Computed values

At the PET-MAD-S 1.6 (machine-learned potential) level, alpha-quartz GeO2 in P3121 (uniaxial strain ε = -2% along [0001]) shows an E_strained − E_unstrained of 1.630 meV/atom and a uniaxial tensile stress (negative in compression) of -1.925 GPa. According to WC, B-Ta2O5 (ε = +2.25% along [100], all other strain components zero) has an E_strained − E_unstrained of 5.662 meV/atom and a uniaxial tensile stress (negative in compression) of 6.796 GPa.